{"formula": "W2Ni", "sg": "I4/mcm", "xc": "r²SCAN", "wavenumber of the lowest-lying optical phonon at the Brillouin zone centre (negative if imaginary) [cm⁻¹]": 89.91}
{"formula": "BaSr3Ni4Si4", "sg": "I4mm", "case": "+2.25% biaxial strain in the (100) plane, other dimensions held", "xc": "r²SCAN", "remark": "without LO-TO splitting", "maximum zone-center phonon frequency (no LO-TO splitting) [cm⁻¹]": 348}